First-principles data

optB88-vdW//rev-vdW-DF2 run on the reaction AlH3(N(CH3)3)* → AlH2(N(CH3)3)* + H* on Al-terminated θ-CuAl2(001) precovered with 1.1 iPr-amd per nm², 1.83 nm² cell, iPr-amd: N,N'-diisopropylacetamidinate (remark: the same calculation in rev-vdW-DF2 missed its lab check on clean surfaces' barriers; the saddle is mainly another motion than the bond's breaking; the clean surface's cell may differ in width) finished: TS energy shift, covered minus clean surface, gas-referenced = 0.23 eV
r²SCAN run on hexagonal GaN (P6₃mc, #186), N-site F at a c-type TSD, [0001] Burgers vector, [0001] line, energetically preferred core among those found, defect–defect distance along the line 10.4 Å (remark: this method missed its lab check in Si) finished: E_b to the dislocation (E_b > 0 attractive), E_F − E_VBM = 1.02 eV = 2.31 eV, E_b to the dislocation (E_b > 0 attractive), E_F − E_VBM = 2.25 eV = 4.38 eV
LAK on r2SCAN geometries run on In₂O₃ in the amorphous phase, In atom (bonded to 5 O; 3.41 Å from the defect) at interstitial H (charge +1; as a hydroxyl; nearest metals In at 2.6 Å, In at 2.6 Å, In at 2.6 Å, In at 2.7 Å and In at 2.8 Å) (remark: such values missed their lab check, which had only other elements; a learned potential made the glass) finished: QCC C_Q for In-115 = 91 MHz
r2SCAN ΔSCF on r2SCAN+rVV10 geometries run on HfO₂ (amorphous, 6.7 surface OH per nm²), surface O atom (bonded to 2 H and Hf; donating an H bond to O; 1.2 Å below the adsorbate-free surface's top heavy atom) beside reacted GeCl4 (split into Cl3Ge (on O) and Cl (on Hf)), adsorbate coverage of 0.84 per nm² (remark: its lab check passed, but had no case like this; one small patch, and a learned potential made the glass; other products may be lower) finished: O 1s binding energy (referenced to the vacuum level of the adsorbate-free surface, calibrated to one measured line) = 538.10 eV, XPS chemical shift of O 1s from the substrate component = 3.75 eV, initial-state component of the O 1s binding energy shift with respect to the substrate line = 2.09 eV, O 1s final-state shift vs. the substrate line = 1.66 eV
optB88-vdW//rev-vdW-DF2 run on ligand-loss step in which adsorbed Al(N(CH₃)₂)(Cp) sheds its Cp ring, which stays adsorbed, leaving Al(N(CH₃)₂)*, on the NiAl(100) surface terminated by Al (remark: this method puts whole depositions too far uphill; an adsorbate's ring lies on the surface, and has nearly left its metal) finished: surface reaction energy ΔE, each adsorbate in its own cell = -0.31 eV
r2SCAN+rVV10 run on a shorted capacitor of polar (Pca21) Hf0.5Zr0.5O2 (001) between Ti-ended TiN(111) electrodes, 8 cation planes thick, ordered alloy, rock-salt TiN strained to fit the film, abrupt single-domain model, polarization counted from cubic fluorite, with Hf in place of all the outermost cations at its top interface, polarized toward the top interface, planes counted from the interface that the polarization points away from (remark: not checked against measurements) finished: g(E_F) for cation layer 1 = 0.21 per eV per cation, g(E_F) for cation layer 2 = 0.011 per eV per cation, g(E_F) for cation layer 3 = 0.0014 per eV per cation, g(E_F) for cation layer 4 = 0.00013 per eV per cation, g(E_F) for cation layer 5 = 0.00015 per eV per cation, g(E_F) for cation layer 6 = 0.0017 per eV per cation
optB88-vdW//rev-vdW-DF2 run on the reaction SiH4* → SiH3* + H* on Co/Si-terminated CoSi(100) precovered with 3.4 CO per nm², 1.17 nm² cell (remark: the same calculation in rev-vdW-DF2 missed its lab check on clean surfaces' barriers; the clean surface's value is doubtful) finished: TS energy shift, covered minus clean surface, gas-referenced = 0.00 eV
r2SCAN-D4/SMD//B3LYP-D4 run on aqueous oxidation of the Si-P bond of SiH2(OH)-PH2 (a cluster model of phosphorus-doped silicon) by H2O2 with NH3, microsolvated by 3 additional waters, 1 M etchant with its components preassociated, oxidation via a stepwise route (remark: this method missed its lab check) finished: largest free energy barrier at 25 °C measured from the reactants or any preceding minimum = 43.6 kJ/mol, log10 of the pseudo-first-order Eyring rate constant per bond in s⁻¹ at 25 °C and 1 mol/L preassociated etchant = 5.2
RPBE on rescaled r2SCAN geometries run on tetragonal NW₂ (I4₁/amd, #141), unsupported 0.21-nm-thick nanosheet with (100) faces, made, conduction along [001] at 300 K, thickness of 1 atomic plane (remark: not checked against measurements) finished: Sharvin conductance per width G_Sh/W at a Fermi-level offset of -0.2 eV = 1.77 G₀/nm, Sharvin conductance per width G_Sh/W at a Fermi-level offset of -0.1 eV = 2.12 G₀/nm, Sharvin conductance per width G_Sh/W at a Fermi-level offset of +0.1 eV = 3.02 G₀/nm, Sharvin conductance per width G_Sh/W at a Fermi-level offset of +0.2 eV = 2.29 G₀/nm
rev-vdW-DF2//r2SCAN+rVV10 run on F-substituted AlN(0001) (1.0 N per nm² → 3 F each, F/Al_top = 3/4), removal of one surface atom as AlF3(g), in-plane supercell area: 1.00 nm2 (remark: not checked against measurements; a rebuilt layer, which a real surface needn't reach; an upper bound; the polar slab has an unscreened field) finished: energy required for removal at the least strongly held site found, any ligands being taken from the surface = 4.63 eV
r2SCAN on HSE06 geometries run on cubic diamond (C), substitutional sulfur complexed with substitutional aluminum, charge 0, spin 1/2, about Cs symmetry, nucleus: C with 3 C at 1.48 to 1.55 Å and 1 S at 1.71 Å, 1.71 Å from the atom with the most spin, mean of 2 alike finished: spin-up minus spin-down electron count in the atom's Voronoi cell = 0.175 electrons
r2SCAN+rVV10 run on one Pt atom adsorbed on the W(110) slab with an applied equibiaxial tensile strain of 1.5% finished: nearest-neighbor W distance at the saddle point of the minimum-barrier hop = 2.46 Å, adatom height at the transition state of the easiest hop, relative to the clean surface's outermost atom = 1.97 Å, q_Bader at the saddle point of the easiest hop = -0.78 e, magnitude of the adatom's Hirshfeld magnetic moment (spin only) at the easiest hop's transition state = 0.00 μ_B
HSE06 on r2SCAN geometries run on a-InGaZnO (In:Ga:Zn = 5:1:3), In atom (with a share of the trapped electrons; neighbours O at 2.12, 2.14, 2.31 and 2.56 Å; nearest metal In at 2.83 Å; 1.66 Å from the defect) at an O vacancy holding one H (charge -1; as H on metal; the missing O was bonded to 2 In and 2 Zn; nearest metals In at 1.7 Å, In at 2.0 Å, Zn at 2.3 Å, Zn at 2.9 Å and Ga at 3.6 Å) (remark: such values missed their lab check, which had only other elements; a learned potential made the glass; it may ionize in a larger cell; metals trap two of the electrons, and in HSE06 such forms are almost never as stable as charge +1; the sign means little, as η is near 1) finished: QCC C_Q for In-115 = 318 MHz, electric field gradient asymmetry parameter = 0.85
rev-vdW-DF2 run on CH₃CH(CH₃)OH on the Ru(0001) surface at a hexafluoroacetylacetonate precoverage of 1.3 nm⁻², 1.59 nm² cell, hfac: hexafluoroacetylacetonate finished: net Bader charge of the adsorbate = 0.14 e, adsorbate-induced work function change = -0.29 eV, highest harmonic vibrational frequency of the adsorbate = 3041 cm⁻¹
r2SCAN+rVV10 run on H-free a-SiO_xC_y with 9 at.% C (cell composition Si₄₂C₁₀O₆₄), reaction Si-O + HBr → Si-Br + H-O of one molecule with one Si-O bond, for one 1.68 Å Si–O bond selected for low transition-state energy, attacked Si coordinated by 3 O and 1 C, leaving O by 2 Si, Si–O–Si angle 125° (remark: this method missed its lab check on reaction energies; the glass is a bond-switching model) finished: Gibbs energy of reaction Δ_rG (25 °C, all partial pressures 1 bar) = -0.35 eV, Gibbs energy of reaction Δ_rG (400 °C, all partial pressures 1 bar) = 0.22 eV, Gibbs energy of reaction Δ_rG (900 °C, all partial pressures 1 bar) = 0.94 eV
PW6B95-D3(BJ)//ωB97X-D3(BJ) run on gas-phase protolysis Co(EtCp)2 + HCl → Co(EtCp)Cl + EtCpH, EtCpH: 1-ethylcyclopentadiene (remark: the same calculation in ωB97M-V missed its lab check on transition metals' reaction enthalpies) finished: enthalpy of reaction at 298 K = 11.5 kJ/mol
r2SCAN on r2SCAN+rVV10 geometries run on t-HfO₂ (101) slab in vacuum (P42/nmc, 6 cation layers), indexed on a 3.6 × 3.6 × 5.2 Å cell, with 2 H2O taken up on each face, doped with 2 Al for Hf and 1 O vacancy per 45 Å² cell, dopants in the second cation layer at the face with the lower vacuum level before doping (remark: the same calculation in r2SCAN+rVV10 missed its lab check; includes the doped film's leaving its phase) finished: ΔE_seg vs. mid-slab site (< 0 if segregation is favored) = -0.096 eV per Al
HSE06 + one-dimensional multiphonon theory run on alpha-quartz SiO2 (P3221), interstitial B, net spin 1 μB at charge +2 and 0 μB at charge +1, in a metastable form at charge +1 (remark: one charge is never the lowest (negative U); one vibration describes it poorly; other routes probably dominate; depends on where the coupling is taken; such values missed their lab check badly, and real capture can be far faster) finished: electron trapping cross-section at 300 K, direct multiphonon mechanism, trap charge +2 before capture = 8.6e-18 cm², electron trapping cross-section at 150 K, direct multiphonon mechanism, trap charge +2 before capture = 1.1e-17 cm², electron trapping cross-section at 450 K, direct multiphonon mechanism, trap charge +2 before capture = 1.2e-17 cm², nonradiative electron capture coefficient at 300 K, direct multiphonon emission, for a center initially in charge state +2 = 1.4e-10 cm³/s, activation energy of the electron capture cross-section near 300 K, charge state +2 = 0.01 eV
HSE06 run on Al_Ga near the a-Al₂O₃/a-InGaZnO₄ interface, 0.4 Å into the amorphous InGaZnO4 from interface 1, at a site bonded to 4 O, Fermi level at the VBM of amorphous InGaZnO4, against fcc Al and α-Ga (remark: one site in one model; a hybrid's energy for a metal is a doubtful reference; not checked against measurements) finished: ΔE_f, charge state 0 = -2.61 eV
RPBE on r2SCAN geometries run on tetragonal Al₃Nb (I4/mmm, #139), potassium substituting for aluminum, most stable of the symmetry-inequivalent sites (remark: not checked against measurements) finished: K impurity formation energy, referenced to bulk K and bulk Al = 5.47 eV
optB88-vdW//rev-vdW-DF2 run on the reaction CH3CH2OH* + Br* → CH3CH2O* + HBr* on Mo(110) precovered with 5.3 Br per nm², 1.12 nm² cell (remark: the same calculation in rev-vdW-DF2 missed its lab check on clean surfaces' barriers; the layer rearranges into a higher form than its reference, and a lower one may exist) finished: activation barrier from reactants adsorbed at infinite separation = 1.08 eV, E_a of the reverse step, with the products adsorbed apart as the reference = 0.27 eV, TS energy shift, covered minus clean surface, gas-referenced = 0.54 eV
PBEsol ΔSCF on r2SCAN+rVV10 geometries run on TiN(111), with a full layer of NH in the places of the next N, N atom (in C6H18N3Zr; bonded to 2 C and Zr; accepting an H bond from N; one of 3 alike) of the adsorbed product of the step N-H* + Zr(NMe2)4 → N-Zr(NMe2)3* + HNMe2, coverage 1.08 per nm² (remark: its lab check passed, but had no case like this; an idealized termination; the product may have lower forms; the hole is probably overscreened in this small cell) finished: E_B(N 1s) (E_F = 0, calibrated to one experimental line) = 398.13 eV, XPS chemical shift of N 1s from the substrate component = 0.70 eV
transition-state theory on RPBE with PBEsol's prefactor run on single Au adatom on Rh(111) with both in-plane lattice constants reduced by 1.5% (remark: not checked against measurements) finished: rate constant k_hop(25 °C) per path, easiest direction = 2.1e+10 s⁻¹, rate constant k_hop(100 °C) per path, easiest direction = 4.7e+10 s⁻¹
rev-vdW-DF2//r2SCAN+rVV10 run on H-terminated Si(111) (one H per surface Si atom), reaction Si-H* + SiH(NMe2)3 → Si-SiH(NMe2)2* + HNMe2 (ligand exchange on a hydrogen-ended surface), computational cell spanning 1.15 nm^2 (remark: not checked against measurements) finished: reactant E_ad (negative for exothermic adsorption) = -0.54 eV, reaction energy from separated reactants to separated products = 0.17 eV, pre-desorption reaction energy E_rxn (vs. separated reactants) = -0.25 eV, ΔE for desorption of the volatile product = 0.42 eV
PBE0-D3(BJ)//ωB97X-D3(BJ) run on the gas-phase abstraction Ru(cod)(CO)3 + CH3 → Ru(cyclo[CH2CH2CHCHCH2CHCHCH])(CO)3 + CH4, cod: 1,5-cyclooctadiene (remark: the same calculation in ωB97M-V missed its lab check on activation energies) finished: enthalpy barrier at 298 K with respect to the free reactants on the doublet potential energy surface = 15.6 kJ/mol
LDA run on anatase TiO₂ supercell of 8 formula units with 2 Ti replaced by Dy and 1 O vacancy, lowest-energy configuration found, zero stress, space group P1, axes of the ideal anatase cell with a ≤ b (remark: the same calculation in r2SCAN+rVV10 missed its lab check; the anatase cell is probably only metastable; the anatase cell may be better seen as another phase, as it has trigonal-prismatic sites; the anatase cell is partly reconstructed) finished: soft TO mode frequency for E ∥ c = 366 cm⁻¹, fractional soft-mode contribution to ε_ion along c = 0.08
PBE0-D3(BJ)//ωB97X-D3(BJ) run on exchange reaction Co(CH₂CHCH₂)(CO)₃(g) + TiCl₄(g) → CoCl(CO)₃(g) + Ti(CH₂CHCH₂)Cl₃(g) (remark: not checked against measurements) finished: TS enthalpy at 298 K vs. separated reactants (triplet path, step 1 of 2) = 88.9 kJ/mol
RPBE//r2SCAN+rVV10 run on (011̄2) surface of InF₃, reaction In* + 3 F* + 2 PEt3(g) → In vacancy + InF3(PEt3)2(g) at a top In atom (originally bonded to 6 F), in-plane supercell area: 1.17 nm2 (remark: not checked against measurements) finished: energy change of the overall reaction per etched atom = 1.41 eV
r2SCAN+rVV10//rev-vdW-DF2 run on reaction Zr(CH3O)(MeCp)* → Zr(MeCp)* + CH3O* on Si-terminated ZrSi2(021) (axes c < a < b) (remark: the same calculation in rev-vdW-DF2 missed its lab check) finished: intrinsic activation energy of the surface step, from the adsorbed reactant = 0.70 eV
r²SCAN run on complex of one oxygen vacancy and 2 fluorine atoms near the interface of orthorhombic-phase HfO₂(100) on amorphous SiO₂, 0.3 Å from interface 1, on the orthorhombic HfO₂ side (remark: one site in one model; shallow levels aren't counted) finished: thermodynamically stable charge state at E_F = E_VBM of orthorhombic HfO₂ = 2 e, thermodynamically stable charge state at E_F = E_CBM of orthorhombic HfO₂ = 0.00 e
HISS + transition-state theory with r2SCAN prefactors run on H_i defect in amorphous In-Hf oxide, cation ratio In:Hf = 5:1, realization no. 3 of the 155-atom cell (remark: a learned potential made the glass; the activation energy is too high, to judge by measurements on In-Ga-Zn oxides) finished: diffusion activation energy of the defect (charge state +1, 100–400 °C) = 1.24 eV, log10 D_0 (cm²/s), q = +1, 100–400 °C = -1.2
r2SCAN ΔSCF on r2SCAN+rVV10 geometries run on OH/H-terminated Ge(100)-(2×1) (one of each per dimer, all OH on the same side of the dimer row), In atom (in C2H6In; bonded to 2 C, and to 2 O of the surface) of reacted InMe3 (split into C2H6In (on O) and CH3 (on Ge)), adsorbate coverage of 0.78 per nm² (remark: not checked against measurements; other products may be lower) finished: In 3d5/2 chemical shift with respect to In bonded to 3 C in trimethylindium (TMI) vapor = -0.92 eV, initial-state contribution to the In 3d5/2 core-level shift relative to In bonded to 3 C in gaseous InMe3 = 0.54 eV, final-state part of the In 3d5/2 CLS vs. In bonded to 3 C in gas-phase trimethylindium = -1.46 eV